Ca2TiGeO6 in R-3 by DFT (PBEsol) → net spin moment 0.0 Bohr magnetons per atom
Ba2SrBr6 in I4/mmm by r2SCAN+rVV10 → net spin moment 0.0 Bohr magnetons per atom